Simulation summary

Q: What does optB86b-vdW on r²SCAN geometries give for Sb solute in RhSi (space group Pnma) (rich limits set by the pure elements or spontaneous vacancies, ignoring other compounds) (remark: the same calculation in r2SCAN missed its lab check)?
A: The equilibrium activation energy of diffusion by Si vacancies, from its most stable site (Rh-rich) is 2.60 eV and the equilibrium activation energy of diffusion by Si vacancies, from its most stable site (Si-rich) is 4.17 eV.

Q: What does rev-vdW-DF2 give for the reaction Ti(CH3)2Cp2* → Ti(CH3)2(Cp)* + (Cp)* on Si-terminated C54-TiSi2(111) precovered with 2.8 (Cp) per nm² (1.82 nm² cell)?
A: The Ti-C distance in the transition state (breaking bond) is 3.30 Å, the magnitude of the transition state's imaginary frequency (rigid slab) is 21 cm-1, the net Bader charge on the adsorbate in the transition state is -0.18 e and the zero-point correction to the forward barrier is -0.06 eV.

Task: estimate the DD-PBE0 on HSE06 geometries result for Ti on Al's site next to interstitial H in wurtzite AlN (space group P63mc) (charge +1, spin 1/2, about Cs symmetry) (remark: this charge is never the stable one).
Answer: net spin on all the Al atoms 0.04 electrons, net spin on all the H atoms 0.01 electrons, net spin on all the N atoms 0.07 electrons and net spin on all the Ti atoms 0.88 electrons

Q: What does r²SCAN+rVV10 give for the (101̄0) surface of GaN, capped with one F per top-layer Ga and one H per top-layer N, after removal of 3.0 N per nm² with 3 F put in place of each (0.99 nm² cell) (remark: a rebuilt layer, which a real surface needn't reach)?
A: The highest occupied level of the slab's upper half (relative to vacuum) is -8.47 eV and the lowest unoccupied level of the slab's upper half (relative to vacuum) is -5.54 eV.

Task: estimate the PBEsol result for Al randomly substituted for Si in NiSi (space group Pnma) (12.0 per 100 lattice sites, or 24% of the Si sites) (remark: a cell changed shape, which a film might not allow).
Answer: density of states at the Fermi level 0.24 states/(eV atom)

Q: What does r²SCAN ΔSCF on r²SCAN+rVV10 geometries give for a surface Rh atom (bonded to 9 Rh, and to 2 C of the adsorbate; 0.2 Å above the adsorbate-free surface's top heavy atom) beside intact adsorbed Pt(MeCp)Me3 on bare Rh(111) (coverage 1.01 per nm²) (remark: its lab check passed, but had no case like this; partly dissociated, with a bond stretched by over 18%)?
A: The core-level Rh 3d5/2 binding energy (from the Fermi level, calibrated to one measured line) is 307.25 eV, the core-level Rh 3d5/2 binding-energy shift (relative to the substrate's own line) is 0.03 eV, the initial-state part of the Rh 3d5/2 shift (relative to the substrate's own line) is -0.24 eV and the final-state (screening) part of the Rh 3d5/2 shift (relative to the substrate's own line) is 0.27 eV.

Q: What does r²SCAN+rVV10 give for the reaction N-H* + SiMe(OMe)3 → N-SiMe(OMe)2* + MeOH (first ligand exchange) on β-Si₃N₄(0001) slab with 6.0 NH₂ and 6.0 NH surface sites per nm² (1.50 nm² cell) (remark: charges from the smooth valence density)?
A: The Bader charge of the reacting N atom at the transition state is -1.90 e, the Bader charge of the reacting H atom at the transition state is 0.56 e, the Bader charge of the reacting Si atom at the transition state is 3.05 e and the Bader charge of the reacting O atom at the transition state is -1.24 e.

Task: estimate the optB86b-vdW result for a parallel GaSe homobilayer undergoing a sliding-induced stacking transition from AbbA BccB to AbbA CaaC (under a vertical pressure of 2 GPa, sites lettered from the bottom, anions in capitals) (remark: the same calculation in r2SCAN+rVV10 missed its lab check; sensitive to the choice of valence shells).
Answer: width of a shear domain wall (Frenkel-Kontorova model) 2.83 nm

Task: estimate the r²SCAN+rVV10 + harmonic transition-state theory on rescaled rev-vdW-DF2 geometries and vibrations result for outward O diffusion at Ru(0001) (the most weakly bound atom of an adsorbed layer of 15.7 O atoms/nm² (9 per cell), with the others left on the surface, from its most stable site up to 2.15 Å deep to that on the surface) (remark: not checked against measurements).
Answer: log10 of the rate constant in s⁻¹ (200 °C) -15.2, log10 of the rate constant in s⁻¹ (300 °C) -10.2 and log10 of the rate constant in s⁻¹ (400 °C) -6.8

Q: What does HSE06 on r²SCAN geometries give for a Zn atom (bonded to 4 O; 3.79 Å from the defect) at an O vacancy (charge +2; the missing O was bonded to 1 In and 3 Zn; nearest metals Zn at 2.0 Å, Zn at 2.1 Å, Zn at 2.5 Å, In at 2.8 Å and In at 2.9 Å) in amorphous In-Zn-O with In:Zn = 1:2 (remark: such values missed their lab check; a learned potential made the glass; includes a lasting rearrangement of the glass)?
A: The quadrupole coupling C_Q of ⁶⁷Zn is -19.0 MHz.

Q: What does LAK on r²SCAN geometries give for an O atom (bonded to 4 Zn; 3.66 Å from the defect) at interstitial H (charge -1; as a hydroxyl; nearest metals Zn at 2.5 Å, Zn at 2.6 Å, Ga at 2.7 Å, In at 2.7 Å and In at 2.8 Å) in In-Ga-Zn oxide (amorphous, 5:1:6 metal atomic ratio) (remark: such values missed their lab check; a learned potential made the glass; it may ionize in a larger cell; metals trap two of the electrons, and in HSE06 such forms are almost never as stable as charge +1; includes a lasting rearrangement of the glass)?
A: The quadrupole coupling C_Q of ¹⁷O is 1.34 MHz.

Task: estimate the RPBE on PBEsol geometries result for Sn replacing W at a ⟨100⟩ dislocation of edge character in W (space group Im3̄m) (Burgers vector ⟨100⟩, line along ⟨011⟩, glide plane (011), one defect per 8.9 Å of line) (remark: the same calculation in r2SCAN missed its lab check).
Answer: binding energy to the dislocation (positive if they attract) 1.76 eV

Q: What does r²SCAN+rVV10 give for Hf₀.₇₅Zr₀.₂₅O₂ in the tetragonal P42/nmc phase with 6.25% germanium substitution on the cation sublattice (stress-free, one quasi-random Hf23Zr7Ge2O64 cell) (remark: this method missed its lab check; the tetragonal cell is distorted, and is tetragonal only on average; the cell is held, and may deform if free)?
A: The mean static permittivity (at fixed strain) is 45.8, the lowest principal static permittivity (at fixed strain) is 18.8, the middle principal static permittivity (at fixed strain) is 51.4 and the highest principal static permittivity (at fixed strain) is 67.4.

Q: What does ωB97M-V/SMD//B3LYP-D4 give for the second transition state in the aqueous cleavage of the Sn-O bond of Sn(OH)3-OGa(OH)2(H2O) (a cluster model of an oxide of In, Ga, Zn or Sn, such as IGZO or ITO) by oxalic acid (3 further explicit waters, etchant at 1 mol/L, a path on which the metal first binds the new group; at this point: Sn-O forms)?
A: The Sn-O Wiberg bond order (forming bond) is 0.10.

Q: What does DD-r²SCAN give for Ti on B's site in BN (space group F-43m) (net spin 1 μB at charge 0 and 2 μB at charge -1) (remark: such values missed their lab check)?
A: The vertical emission energy if radiative (electron capture at charge 0) is 0.44 eV, the vertical photoionization energy (electron release from charge -1) is 1.44 eV, the vertical emission energy if radiative (hole capture at charge -1) is 5.24 eV and the vertical photoionization energy (hole release from charge 0) is 6.24 eV.

Q: What does r²SCAN on HSE06 geometries give for Mn at the Mg position (Mn_Mg) in periclase (MgO) (charge +1, spin 2, about D4h symmetry, nucleus: Mn with 6 O at 1.98 to 2.17 Å, part of the defect and with the most spin) (remark: not checked against measurements)?
A: The quadrupole coupling eQVzz/h of ⁵⁵Mn is -52.8 MHz.

Task: estimate the r²SCAN ΔSCF on HSE06+D3(BJ) geometries result for a W atom (bonded to 5 Se at 2.47 to 2.52 Å; 2.9 Å from the defect's centre; 3.0 Å into the monolayer WSe2 from the other interface) at a Se vacancy with added 2 F (charge -1; spin moment 1 μB; 1.3 Å into the monolayer WSe2 from the interface) in a stack of amorphous HfO₂ film on a monolayer of WSe₂ (remark: atoms' shifts narrowly missed their lab check; one small model of the interface; the mean of any spin-split line).
Answer: core-level W 4f binding-energy shift (relative to the mean line inside the monolayer WSe2 without the defect) -0.42 eV

Task: estimate the DD-PBE0 on HSE06 geometries result for a pair made of Ti at the Hf position and the H interstitial (Ti_Hf–Hᵢ) in o-HfO₂ (space group Pca2₁) (charge -3, spin 1, about C1 symmetry, nucleus: H with 2 Hf at 1.96 to 1.97 Å and 2 O at 2.15 to 2.17 Å, part of the defect, 2.62 Å from the atom with the most spin) (remark: the electron may be partly the host's own).
Answer: isotropic ¹H hyperfine coupling a -1.29 MHz, axial ¹H hyperfine coupling b (A∥ = a + 2b) 4.28 MHz and net spin on the atom (in its Voronoi cell) 0.022 electrons

Q: What does r²SCAN on r²SCAN+rVV10 geometries give for a surface O atom (bonded to 2 H and 2 La; donating 2 H bonds to O; 0.3 Å above the adsorbate-free surface's top heavy atom) beside reacted HBr (split into Br (on La) and H (on O)) on hydroxylated hexagonal La2O3(0001), with 10.0 OH per nm² (coverage 0.83 per nm²) (remark: one of several forms of this termination; the surface is metastable, as it has a lower form; other products may be lower; a little less sure, as it converged slowly)?
A: The Bader charge of O (with the core hole, counting its charge) is -0.86 e.

Q: What does CCSD(T)//ωB97X-D3(BJ) give for the gas-phase abstraction Cu(Me-amd) + H → Cu(CH3NC(CH3)NCH2) + H2 (Me-amd: N,N'-dimethylacetamidinate) (remark: the same calculation in ωB97M-V missed its lab check on activation energies; its basis overbinds saddles with such heavy atoms, so the barrier is probably too low)?
A: The activation enthalpy at 298 K (from separated reactants, doublet path) is -86.1 kJ/mol.

Q: What does r²SCAN+rVV10 give for a free-standing (100) film of 8 cation layers cut from tetragonal (P42/nmc) Hf0.5Zr0.5O2 (indexed on a 3.6 × 3.6 × 5.2 Å cell, Hf and Zr in alternate planes, with 3 HF taken up on each face per 37 Å² cell) (remark: not checked against measurements; it may have no barrier to the lower form; sensitive to the arrangement of H; only metastable)?
A: The effective coordination number in cation layer 7 (counted from the face with the higher vacuum level) is 6.8 and the effective coordination number in cation layer 8 (counted from the face with the higher vacuum level) is 6.3.

Q: What does ωB97X-D3(BJ) give for the gas-phase reaction W(CH₃O)F₅ + CH₃OH → W(CH₃O)₂F₄ + HF?
A: The activation entropy at 298 K and 1 bar (from separated reactants, singlet path) is -186.2 J/(mol K) and the zero-point contribution to the activation enthalpy (from separated reactants, singlet path) is 1.8 kJ/mol.

Q: What does PBEsol give for the band of the Si-O stretch of OH bonded to Si (the lower in wavenumber of 2 such; one mode per cell) at the reacting site after the step O-H* + Hf(MeCp)2Me(OMe) → O-Hf(MeCp)2(OMe)* + CH4 on Q³ α-cristobalite SiO₂(101) surface (4.9 SiOH nm⁻²) (1.6 nm² cell) (remark: another conformer than in r2SCAN+rVV10; the product may have lower forms)?
A: The mean length of the stretching bonds is 1.632 Å.

Q: What does LAK on r²SCAN geometries give for an O atom (bonded to 2 Ga and 1 Zn at 1.81 to 2.01 Å) in amorphous Ga-Zn-O with Ga:Zn = 2:1 (defect-free, quenched sample 5) (remark: such values missed their lab check; a learned potential made the glass)?
A: The quadrupole coupling C_Q of ¹⁷O is 5.04 MHz.

Q: What does HISS give for carbon on the silicon site near the interface of nitrided SiO₂ on 4H-SiC(112̄0) (0.9 Å into the 4H-SiC from interface 1) (remark: one site in one model; the same calculation in HSE06 missed its lab check)?
A: The transition level above valence band of 4H-SiC (+1/0) is 0.33 eV and the transition level above valence band of 4H-SiC (0/-1) is 3.66 eV.

Task: estimate the r²SCAN+rVV10 result for a short-circuited CoSi₂(001)/Hf₀.₅Zr₀.₅O₂(001)/CoSi₂(001) capacitor with a ferroelectric Pca2_1 film and Si-terminated electrodes (8 cation planes thick, ordered alloy, fluorite-type CoSi2 strained to fit the film, abrupt single-domain model, polarization counted from cubic fluorite, with 1/2 O removed for each outermost cation at its top interface, polarized away from the top interface) (remark: not checked against measurements; the electrode is strained by up to 5.1%).
Answer: shift of the top interface's electron barrier from the stoichiometric interface's 0.22 eV

Q: What does r²SCAN+rVV10 give for Ba-doped polar orthorhombic ZrO₂ (Pca2₁) with Ba on 6.25% of cation sites and charge-compensating vacancies on 3.12% of O sites ((111) film at -2% biaxial strain, one quasi-random Zr30Ba2O62 cell, uniform polarization reversal with oxygen crossing the cation planes, through Pbcm)?
A: The mean travel of the anions relative to the cations is 0.605 Å and the effective charge of an anion over its travel is -2.04 e.

Task: estimate the RPBE//r²SCAN+rVV10 result for the ligand transfer F* + AlF(CH3)2 → CH3* + AlF2(CH3), which hands CH3 to a top Zn atom (originally bonded to 4 F and 1 O) on (101̄0) surface of fluorinated wurtzite-type ZnO, 11.9 F atoms/nm² (1.34 nm² cell) (remark: r2SCAN+rVV10 missed its lab check on barriers; a higher saddle may lie on the way; a more strongly bound state lies off this path; the surface is metastable, as it has a lower form).
Answer: overall barrier (largest rise from any state to a later one, desorption included) 0.87 eV

Task: estimate the r²SCAN+rVV10 result for an antiparallel bilayer of GaSe-type AlS on PtS2 in AbC BaaB stacking (sites lettered from the bottom, anions in capitals, strained to a common lattice) (remark: not checked against measurements).
Answer: valence band maximum relative to the vacuum above (at 0.27 of the way from Γ to K) -6.188 eV, share of the valence band maximum on layer 1 from the bottom 52 %, share of the valence band maximum on layer 2 from the bottom 48 %, conduction band minimum relative to the vacuum above (at 0.46 of the way from Γ to M) -4.494 eV, share of the conduction band minimum on layer 1 from the bottom 98 % and share of the conduction band minimum on layer 2 from the bottom 2 %

Task: estimate the optB86b-vdW on r²SCAN geometries result for Y diffusion by exchange with a vacancy in Nb₄N₃ (space group I4/mmm) (on Nb's site, paired with a vacancy of Nb) (remark: the same calculation in r2SCAN missed its lab check).
Answer: activation energy of diffusion at a fixed vacancy concentration 3.81 eV

Task: estimate the r²SCAN on HSE06 geometries result for Ru at the Si position (Ru_Si) in 3C-SiC (space group F4̄3m) (3C polytype, charge +1, spin 1/2, about D2d symmetry, nucleus: Si with 4 C at 1.88 to 1.89 Å, 6.17 Å from the atom with the most spin, mean of 4 alike).
Answer: net spin on the atom (in its Voronoi cell) 0.002 electrons

Q: What does PBEsol give for diffusion of the interstitial B along the coincidence interface of Al-terminated θ-CuAl2(001) with O-terminated α-quartz SiO2(0001) (matched at 3:5 surface cells, rotated by 15°, SiO2 strained by 3.5% and -0.4%) (remark: the same calculation in r2SCAN missed its lab check; an idealized interface; some host atoms leave their sites in the lowest form)?
A: The segregation energy from the same defect in bulk CuAl2 (negative if bound) is -0.74 eV.